DFT results

PET-OMat-S (machine-learned potential) predicts that low quartz (silica) has a ΔE relative to P1 of -33.10 meV per atom.